- As2BiCsZn4 (P4/mmm, No. 123), +2% uniaxial strain along [001]: hybrid DFT (HSE06) (remark: doubtful) calculated band gap 0.23 eV
- thortveitite-type Ge2In2O7, +1.2% shear strain between [100] and [010]: hybrid DFT (HSE06) calculated band gap 3.89 eV [lab value: unstrained Ge2In2O7 (C2/m): band gap = 4.43 eV]
- Cu2PdZn4 (I4/mmm, No. 139): DFT (LDA) density of states within about 0.2 eV of the Fermi level 0.238 states/eV per atom
- AuNiPb2 (P-3m1, No. 164), -3.6% biaxial strain in the (10-10) plane, other dimensions held: DFT (r2SCAN) (remark: without LO-TO splitting) highest zone-center phonon frequency 245 cm⁻¹
- ordered Sn0.5Ge0.125Si0.375 (R3m, No. 160): optB86b-vdW formation energy 0.18 eV per atom
- BaSi2 (P6/mmm), -3% biaxial strain in the (11-20) plane, other dimensions held: DFT (r2SCAN) density of states within about 0.2 eV of the Fermi level 0.530 states/eV per atom, mean Fermi velocity 5.783 10⁵ m/s, mean in-plane stress, positive in tension -4.701 GPa
- MgSSe2Zn2 (Cmc21, No. 36): BLYP volume 24.6 Å³ per atom
- AlGa4LuP6 (P3m1, No. 156): PET-OMat-S (machine-learned potential) volume 22.2 Å³ per atom